Calculated properties

compound	space group	case	theory	remark	result	measured
GaAlSb2(11-20)	R3m	4.4 Å thick film	PBE	-	conduction band minimum below the vacuum level 3.80 eV	-
Ta2O5	Pbam	-	PBE	doubtful: it includes the strain energy of another functional's geometry	heat of formation -2.76 eV atom⁻¹	Ta2O5 (phase not stated): formation enthalpy -488.8 kcal/mol (298 K, combustion calorimetry)